DFT results

crystal, system, method, remark, "O 1s binding energy shift without final-state effects, relative to the O average in the defect-free film [eV]", "O 1s binding energy shift without final-state effects, relative to the same atom in the absence of the defect [eV]"
amorphous InGaZnO4 of low density (5.53 g/cm³), "O atom (bonded to 1 In, 2 Ga and 1 Zn; 3.08 Å from the defect) at an O vacancy holding one H (charge +1; as H on metal; the missing O was bonded to 2 In, 1 Ga and 1 Zn; nearest metals Ga at 1.8 Å, In at 2.2 Å, In at 2.6 Å, Zn at 3.6 Å and Zn at 3.7 Å)", r²SCAN, "not checked against measurements; a learned potential made the glass; includes a lasting rearrangement of the glass; without the cell's charged background, about 0.2 eV higher per unit of positive charge; with the core hole its sign may differ", 0.07, -0.11